Simulation summary

- H_i defect in amorphous In-Ge oxide, cation ratio In:Ge = 5:1, 155-atom model no. 3: HISS (remark: a learned potential made the glass; the activation energy is too high, to judge by measurements on In-Ga-Zn oxides) long-range migration barrier from the lowest-energy site, charge state +1 1.29 eV